Calculated properties

crystal & space group & method & result \\
\hline
NiIr3 & #65 & DFT-r2SCAN & electric field gradient Vzz at Ni 1.21 ×10²¹ V/m²; Ni-site field-gradient asymmetry parameter 0.67; abs(CQ) for Ni 4.72 MHz; highest nuclear quadrupole resonance frequency of nickel 2.53 MHz \\
Pd8Zn2In & #12 & DFT-r2SCAN & electric field gradient Vzz at Zn -1.56 ×10²¹ V/m²; Zn-site field-gradient asymmetry parameter 0.16; abs(CQ) for Zn 4.60 MHz; highest nuclear quadrupole resonance frequency of zinc 1.37 MHz; electric field gradient Vzz at In -4.31 ×10²¹ V/m²; In-site field-gradient asymmetry parameter 0.63 \\
C4H8ClCuOS & #14 & r2SCAN+rVV10 & electric field gradient Vzz at Cl -6.66 ×10²¹ V/m²; Cl-site field-gradient asymmetry parameter 0.34; abs(CQ) for Cl 13.2 MHz; highest nuclear quadrupole resonance frequency of chlorine 6.70 MHz \\
Sc2VGaN & P4/mmm & DFT-r2SCAN & electric field gradient Vzz at N -0.05 ×10²¹ V/m²; N-site field-gradient asymmetry parameter 0.00; abs(CQ) for N 0.025 MHz; highest nuclear quadrupole resonance frequency of nitrogen 0.019 MHz \\
VMoP2 & #164 & DFT-r2SCAN & electric field gradient Vzz at V -1.87 ×10²¹ V/m²; V-site field-gradient asymmetry parameter 0.00; abs(CQ) for V 2.35 MHz; highest nuclear quadrupole resonance frequency of vanadium 0.504 MHz; electric field gradient Vzz at Mo -3.62 ×10²¹ V/m²; Mo-site field-gradient asymmetry parameter 0.00 \\
spinel CuIn5S8 & - & DFT-r2SCAN & electric field gradient Vzz at Cu 0.00 ×10²¹ V/m² \\
YRu2Zn2B & P4/mmm & DFT-r2SCAN & electric field gradient Vzz at Y -9.25 ×10²¹ V/m²; Y-site field-gradient asymmetry parameter 0.00; electric field gradient Vzz at Ru 12.0 ×10²¹ V/m²; Ru-site field-gradient asymmetry parameter 0.46; abs(CQ) for Ru 133 MHz; highest nuclear quadrupole resonance frequency of ruthenium 38.5 MHz \\
Sr2Ag2Al & #43 & DFT-r2SCAN & electric field gradient Vzz at Sr 3.48 ×10²¹ V/m²; Sr-site field-gradient asymmetry parameter 0.92; abs(CQ) for Sr 25.6 MHz; highest nuclear quadrupole resonance frequency of strontium 3.96 MHz; electric field gradient Vzz at Ag -10.1 ×10²¹ V/m²; Ag-site field-gradient asymmetry parameter 0.84 \\
BaSrAl4 & F-43m & DFT-r2SCAN & electric field gradient Vzz at Ba 0.00 ×10²¹ V/m²; electric field gradient Vzz at Sr 0.00 ×10²¹ V/m²; electric field gradient Vzz at Al 0.92 ×10²¹ V/m²; Al-site field-gradient asymmetry parameter 0.00; abs(CQ) for Al 3.25 MHz; highest nuclear quadrupole resonance frequency of aluminum 0.974 MHz \\
Ca2ScHfO6 & #14 & DFT-r2SCAN & electric field gradient Vzz at Ca -2.19 ×10²¹ V/m²; Ca-site field-gradient asymmetry parameter 0.99; abs(CQ) for Ca 2.17 MHz; highest nuclear quadrupole resonance frequency of calcium 0.415 MHz; electric field gradient Vzz at Sc -0.99 ×10²¹ V/m²; Sc-site field-gradient asymmetry parameter 0.91 \\
V2Ni3Rh4 & C2/m & DFT-r2SCAN & electric field gradient Vzz at V 1.07 ×10²¹ V/m²; V-site field-gradient asymmetry parameter 0.80; abs(CQ) for V 1.34 MHz; highest nuclear quadrupole resonance frequency of vanadium 0.268 MHz \\
TlCoFe2Br8 & #1 & r2SCAN+U+rVV10 & electric field gradient Vzz at Tl -10.1 ×10²¹ V/m²; Tl-site field-gradient asymmetry parameter 0.25; electric field gradient Vzz at Co 7.89 ×10²¹ V/m²; Co-site field-gradient asymmetry parameter 0.12; abs(CQ) for Co 80.1 MHz; highest nuclear quadrupole resonance frequency of cobalt 17.1 MHz \\
AgCrF7 & #62 & DFT-r2SCAN & electric field gradient Vzz at Ag 17.5 ×10²¹ V/m²; Ag-site field-gradient asymmetry parameter 0.05; electric field gradient Vzz at Cr 8.27 ×10²¹ V/m²; Cr-site field-gradient asymmetry parameter 0.09; abs(CQ) for Cr 30.0 MHz; highest nuclear quadrupole resonance frequency of chromium 15.0 MHz \\
Rb2KPaCl8 & #10 & r2SCAN+rVV10 & electric field gradient Vzz at Rb 5.45 ×10²¹ V/m²; Rb-site field-gradient asymmetry parameter 0.21; abs(CQ) for Rb 17.6 MHz; highest nuclear quadrupole resonance frequency of rubidium 8.86 MHz; electric field gradient Vzz at K -3.05 ×10²¹ V/m²; K-site field-gradient asymmetry parameter 0.38 \\
Bi2NiTcO6 & #14 & r2SCAN+U & electric field gradient Vzz at Bi -12.6 ×10²¹ V/m²; Bi-site field-gradient asymmetry parameter 0.46; abs(CQ) for Bi 129 MHz; highest nuclear quadrupole resonance frequency of bismuth 21.1 MHz; electric field gradient Vzz at Ni -1.24 ×10²¹ V/m²; Ni-site field-gradient asymmetry parameter 0.37 \\
Sc5CoNi2In2 & #127 & DFT-r2SCAN & electric field gradient Vzz at Co -0.72 ×10²¹ V/m²; Co-site field-gradient asymmetry parameter 0.00; abs(CQ) for Co 7.32 MHz; highest nuclear quadrupole resonance frequency of cobalt 1.57 MHz; electric field gradient Vzz at Ni -3.66 ×10²¹ V/m²; Ni-site field-gradient asymmetry parameter 0.77 \\
Ag3(PO4)2 & #2 & DFT-r2SCAN & electric field gradient Vzz at P -2.53 ×10²¹ V/m²; P-site field-gradient asymmetry parameter 0.89 \\
Ba2YPd4Sn3 & #115 & DFT-r2SCAN & electric field gradient Vzz at Ba 3.87 ×10²¹ V/m²; Ba-site field-gradient asymmetry parameter 0.65; abs(CQ) for Ba 22.1 MHz; highest nuclear quadrupole resonance frequency of barium 11.8 MHz; electric field gradient Vzz at Y 10.3 ×10²¹ V/m²; Y-site field-gradient asymmetry parameter 0.00 \\
CaPd2Sb & #62 & DFT-r2SCAN & electric field gradient Vzz at Ca 0.73 ×10²¹ V/m²; Ca-site field-gradient asymmetry parameter 0.88; abs(CQ) for Ca 0.718 MHz; highest nuclear quadrupole resonance frequency of calcium 0.141 MHz; electric field gradient Vzz at Pd -5.75 ×10²¹ V/m²; Pd-site field-gradient asymmetry parameter 0.96 \\
Co3NiAs12 & R-3 & DFT-r2SCAN & electric field gradient Vzz at Co -2.22 ×10²¹ V/m²; Co-site field-gradient asymmetry parameter 0.39; abs(CQ) for Co 22.5 MHz; highest nuclear quadrupole resonance frequency of cobalt 4.75 MHz; electric field gradient Vzz at Ni -1.91 ×10²¹ V/m²; Ni-site field-gradient asymmetry parameter 0.00 \\
TbRhIn5 & #123 & DFT-r2SCAN & electric field gradient Vzz at Rh -0.19 ×10²¹ V/m²; Rh-site field-gradient asymmetry parameter 0.00 \\
RaAl2Cl8 & #13 & r2SCAN+rVV10 & electric field gradient Vzz at Ra -14.7 ×10²¹ V/m²; Ra-site field-gradient asymmetry parameter 0.63; electric field gradient Vzz at Al 0.68 ×10²¹ V/m²; Al-site field-gradient asymmetry parameter 0.57; abs(CQ) for Al 2.40 MHz; highest nuclear quadrupole resonance frequency of aluminum 0.681 MHz \\
Y3CSe2 & #71 & DFT-r2SCAN & electric field gradient Vzz at C 1.75 ×10²¹ V/m²; C-site field-gradient asymmetry parameter 0.14; electric field gradient Vzz at Se 4.11 ×10²¹ V/m²; Se-site field-gradient asymmetry parameter 0.25 \\
La2AgSn & #11 & DFT-r2SCAN & electric field gradient Vzz at Ag 15.1 ×10²¹ V/m²; Ag-site field-gradient asymmetry parameter 0.32; electric field gradient Vzz at Sn 3.12 ×10²¹ V/m²; Sn-site field-gradient asymmetry parameter 0.15 \\
LaRhPN & P4/nmm & DFT-r2SCAN & electric field gradient Vzz at P 1.15 ×10²¹ V/m²; P-site field-gradient asymmetry parameter 0.00; electric field gradient Vzz at N 1.22 ×10²¹ V/m²; N-site field-gradient asymmetry parameter 0.00; abs(CQ) for N 0.601 MHz; highest nuclear quadrupole resonance frequency of nitrogen 0.451 MHz \\
SrCo(PO4)2 & #12 & r2SCAN+U & electric field gradient Vzz at Sr -8.99 ×10²¹ V/m²; Sr-site field-gradient asymmetry parameter 0.14; abs(CQ) for Sr 66.3 MHz; highest nuclear quadrupole resonance frequency of strontium 11.0 MHz; electric field gradient Vzz at Co -11.0 ×10²¹ V/m²; Co-site field-gradient asymmetry parameter 0.30 \\
Ag2MnSnTe4 & Pmn21 & r2SCAN+rVV10 & electric field gradient Vzz at Sn 1.58 ×10²¹ V/m²; Sn-site field-gradient asymmetry parameter 0.71 \\
Ti2TaW & #74 & DFT-r2SCAN & electric field gradient Vzz at Ta 5.02 ×10²¹ V/m²; Ta-site field-gradient asymmetry parameter 0.99; abs(CQ) for Ta 385 MHz; highest nuclear quadrupole resonance frequency of tantalum 73.8 MHz; electric field gradient Vzz at W -5.01 ×10²¹ V/m²; W-site field-gradient asymmetry parameter 0.03 \\
RbSn2VBr8 & #2 & r2SCAN+U+rVV10 & electric field gradient Vzz at V -7.72 ×10²¹ V/m²; V-site field-gradient asymmetry parameter 0.13; abs(CQ) for V 9.71 MHz; highest nuclear quadrupole resonance frequency of vanadium 2.08 MHz \\
spinel ZnSc2Te4 & - & r2SCAN+rVV10 & electric field gradient Vzz at Zn 0.00 ×10²¹ V/m²; electric field gradient Vzz at Sc 0.98 ×10²¹ V/m²; Sc-site field-gradient asymmetry parameter 0.00; abs(CQ) for Sc 5.21 MHz; highest nuclear quadrupole resonance frequency of scandium 1.12 MHz; electric field gradient Vzz at Te 17.4 ×10²¹ V/m² \\
Rb2Ag2ThTe4 & #12 & r2SCAN+rVV10 & electric field gradient Vzz at Th 11.0 ×10²¹ V/m²; Th-site field-gradient asymmetry parameter 0.97; abs(CQ) for Th 825 MHz; highest nuclear quadrupole resonance frequency of thorium 219 MHz \\
ErAlGe & #63 & DFT-r2SCAN & electric field gradient Vzz at Al -2.14 ×10²¹ V/m²; Al-site field-gradient asymmetry parameter 0.27; abs(CQ) for Al 7.58 MHz; highest nuclear quadrupole resonance frequency of aluminum 2.24 MHz; electric field gradient Vzz at Ge 6.03 ×10²¹ V/m²; Ge-site field-gradient asymmetry parameter 0.38 \\